According to DFT-r2SCAN, Ce$_2$ONSe (P3m1) has an unscreened plasma frequency of 0.51 eV, a Fermi velocity v$_F$ (rms) of 0.44 ×10⁵ m/s, a ρ$_0$ × λ of 88.9 ×10⁻¹⁶ Ω m², a min. plasma freq. of 0.22 eV, a largest intraband plasma frequency of 0.60 eV and a product of bulk resistivity and mean free path (ρ$_{0λ}$) along the optimal axis of 63.9 ×10⁻¹⁶ Ω m².

According to r2SCAN+rVV10, Ga$_2$TlRbI$_4$ (P2/m) has an electron effective mass m* of 0.33 mₑ.

At the DFT-r2SCAN level, Zn$_3$Cu$_2$La$_2$ (C2/m) shows a Zn 3d PDOS per atom integrated over occupied states of 10 and an E$_F$-referenced center of mass of the occupied Zn 3d partial DOS of -7.35 eV.

At the DFT-r2SCAN level, MgFePd6 (P4/mmm) shows a saturation magnetization of 0.46 T and a spin polarization of the density of states at the Fermi level of -37 %.

According to r2SCAN+rVV10, SnCaRb$_2$Br$_6$ (P2$_1$/c) has a mean atoms-in-molecules (AIM) basin volume for Rb of 28.9 Å3, a mean atoms-in-molecules (AIM) basin volume for Ca of 13.7 Å3, a mean atoms-in-molecules (AIM) basin volume for Sn of 23.0 Å3 and a mean atoms-in-molecules (AIM) basin volume for Br of 42.1 Å3.

At the DFT-r2SCAN level, Al$_3$Co$_4$Ti (I4/mmm) shows a cell volume per atom of 11.8 Å^3/atom.

At the DFT-r2SCAN level, CoZrLa (P4/nmm) shows a magnitude of C$_Q$(Zr) of 24.1 MHz, a maximum zirconium nuclear quadrupole resonance (NQR) frequency of 7.24 MHz, a Co-site V$_{zz}$ of 4.17 ×10²¹ V/m², a η$_Q$(Co) of 0.00, a magnitude of C$_Q$(Co) of 42.4 MHz and a maximum cobalt nuclear quadrupole resonance (NQR) frequency of 9.08 MHz.

At the r2SCAN+rVV10 level, AlAuS$_2$ (C2/c) shows an E$_f$ of -0.69 eV per atom.

According to DFT-r2SCAN, ScTiTa2C4 (P2/m) (remark: metallic, and in good metals electrons carry most of the heat) has a bulk modulus divided by modulus of rigidity of 1.28, a longitudinal speed of sound of 7.67 km/s, a transverse speed of sound of 4.74 km/s, an average speed of sound of 5.23 km/s, a T$_D$ of 697 K and a minimum lattice thermal conductivity κ$_{min}$ of 1.9 W/mK.

At the DFT-r2SCAN level, IrRu$_2$V (Ama2) shows an unscreened plasma frequency of 4.52 eV, a Fermi velocity v$_F$ (rms) of 3.36 ×10⁵ m/s, a ρ$_0$ × λ of 9.23 ×10⁻¹⁶ Ω m², a min. plasma freq. of 3.96 eV, a largest intraband plasma frequency of 5.37 eV and a product of bulk resistivity and mean free path (ρ$_{0λ}$) along the optimal axis of 6.35 ×10⁻¹⁶ Ω m².

At the r2SCAN+rVV10 level, BiRb$_2$HBr$_6$ (Cm) shows an effective mass of holes at 16° to the ab-plane normal of 1.1 mₑ, a hole band mass in a direction inclined at 16° to [100] of 1.4 mₑ and an effective hole mass parallel to b of 8.4 mₑ.

At the DFT-r2SCAN level, ZrBiSbO$_6$ (P$\bar{3}$1c) shows an electron density-of-states effective mass of 0.53 mₑ, an effective density of states in the conduction band at 300 K of 9.6e+18 per cm³, an energy separation between the two lowest conduction bands of 0.72 eV, a m$_h$* of 0.63 mₑ, a valence-band density-of-states effective mass of 0.61 mₑ and a valence-band effective DOS at 300 K of 1.2e+19 per cm³.

According to DFT-r2SCAN, NiTi$_3$Zr$_3$Sb$_2$ (P$\bar{6}$2m) has an orbital-resolved DOS at E$_F$ for Zr 4d (eV⁻¹ per Zr atom) of 0.67, an orbital-resolved DOS at E$_F$ for Ti 3d (eV⁻¹ per Ti atom) of 0.72, an orbital-resolved DOS at E$_F$ for Ni 3d (eV⁻¹ per Ni atom) of 0.38, an orbital-resolved DOS at E$_F$ for Sb 5s (eV⁻¹ per Sb atom) of 0.005 and an orbital-resolved DOS at E$_F$ for Sb 5p (eV⁻¹ per Sb atom) of 0.044.

According to DFT-r2SCAN, Rh2AuSi4 (R-3m) has a calculated band gap with SOC of 0.00 eV.

At the r2SCAN+rVV10 level, Mo$_2$TaTe$_6$ (C2/m) shows a G-modulus of 20.3 GPa, an E-modulus of 51.2 GPa, a Poisson coefficient of 0.26, a density of 7.94 g/cm3, a bulk modulus B of 28.0 GPa and a universal anisotropy factor A$_U$ of 6.3.

According to DFT-r2SCAN, Zn$_8$AgSc$_3$ (R3m) has an average Sc Bader charge of 1.47 e, an average Ag Bader charge of -0.43 e and an average Zn Bader charge of -0.50 e.